Computed values

| formula | symmetry | system | method | remark | result |
|---|---|---|---|---|---|
| elementary step CH2CH* + * → CH2* + CH* on Al-terminated Al3Ti(110) | - | - | r2SCAN+rVV10//rev-vdW-DF2 | not checked against measurements | energy of reaction with all species adsorbed separately -0.15 eV |
| bare Cu(100) | - | ordered monolayer of the phosphonic acid C8H19O3P (R-PO(OH)2 → RPO3* + H2, R = octyl), 3.94 molecules per nm², 1 per cell | optB88-vdW on rev-vdW-DF2 geometries | this kind of calculation missed its lab check; such changes were mostly too negative; noisy by about 0.05 eV | ΔWF upon coating 0.00 eV |
| near-interfacial H_i defect in an a-HfO2/a-In3GaZn2O8 stack | - | d = 0.1 Å from interface 2 into a-HfO2, bonding: 1 O (q = +1), 1 Hf + 1 In (q = -1) | TASK | one site in one model; a metastable level in HSE06; its depth differs with its charge; the same calculation in HSE06 missed its lab check | E(0/-1) − EV, with EV of amorphous In3GaZn2O8 0.41 eV |
| interstitial O in amorphous In-Ga-Zn oxide (In:Ga:Zn = 3:2:1) | - | mean over sites | DD-PBE0 | a learned potential made the glass; not checked against measurements, and a related check on crystals missed | Ec − ε(0/-2) 1.17 eV; ε(0/-2) − Ev 2.10 eV |
| reaction Co(cyclo[CCHCHCHCH])* → Co* + cyclo[CCHCHCHCH]* on Co/Si-terminated CoSi(100) precovered with 15.4 Si per nm² | - | A = 1.17 nm² | rev-vdW-DF2 | the barrier may be too high, as the path starts above the reactants' lowest state; the saddle has no imaginary mode on a rigid slab | Co-C bond length in the transition state (breaking bond) 2.22 Å; net Bader charge of the adsorbate at the transition state -2.23 e; ZPE correction to the forward barrier -0.08 eV |
| reaction SiH3CH2CHCH2* → CH2CHCH2* + SiH3* on Si-terminated PtSi(011) (axes b < a < c) | - | - | rev-vdW-DF2 | this method missed its lab check | activation energy from the adsorbed reactant 1.03 eV; apparent activation barrier, referenced to the gas-phase reactant -0.67 eV |
| the reaction Al(C2H5)Br* → Al(C2H5)* + Br* on Al-terminated Al3Ta(110) | - | - | r2SCAN+rVV10//rev-vdW-DF2 | this method puts whole depositions too far uphill | energy of reaction with all species adsorbed separately 0.46 eV |
| gas-phase Cl-loss channel [SiCl(NH2)]⁺ → [Si(NH2)]⁺ + Cl | - | - | ωB97M-V//ωB97X-D3(BJ) | not checked against measurements | ΔE of dissociation at 0 K 2.22 eV |
| perovskite modification of SrZrO3 | - | (110) film, 0% epitaxial strain, P-1 structure, pseudocubic cell with a ≤ b | r2SCAN+rVV10 | this method missed its lab check; r2SCAN+rVV10 missed a lab check of how strain shifts anatase's soft mode | ω_soft (E ∥ a) 116 1/cm; frequency of the soft mode polarized along b 146 1/cm; wavenumber of the soft transverse optical phonon polarised along c 146 1/cm; proportion of the ionic dielectric response along a arising from the soft phonon 0.28; fractional soft-mode contribution to ε_ion along b 0.14; fractional soft-mode contribution to ε_ion along c 0.16 |
| AlI2⁻ + H dissociation channel of electron attachment to an isolated AlHI2 molecule | - | - | ωB97M-V//ωB97X-D3(BJ) | not checked against measurements | minimum energy thermochemically required for the reaction at 0 K 0.67 eV |
| tungstenite (tungsten(IV) sulfide) | No. 194 | C dopant on a S site (C_S), 2H polytype, at the measured lattice, charge 0, C3v symmetry, local vibrational mode: the highest of 2, 2-fold degenerate | PBEsol | - | wave number within the harmonic approximation 657 1/cm |
| baddeleyite-type hafnium(IV) oxide | - | Te dopant on an O site (Te_O), 3-fold Hf-coordinated O site, mean distance 2.08 Å, total magnetic moment 1 μB for q = +1 and 0 μB for q = 0 | DD-r2SCAN | it has rearranged away from the named sites; one charge is never the lowest (negative U); the host also self-traps holes; such values missed their lab check | classical (Franck-Condon) emission energy for radiative hole capture at charge 0 2.09 eV; E_opt (vertical), hole photoionization to the valence band from charge +1 4.25 eV |